DFT results

Ga3Al5N8 (space group Cm), -1.5% biaxial strain in the (001) plane by PBE => computed Eg^dir 3.393 eV